We ran PET-OMAD-S (machine-learned potential) on NbV₂Ge₂Si₄ in Fmm2 and found that its lowest optical phonon at the zone centre (negative if imaginary) is 122.7 cm⁻¹.

We ran PBEsol on sellaite (MgF₂) and found that its lowest optical phonon at the zone centre (negative if imaginary) is 83.36 cm⁻¹.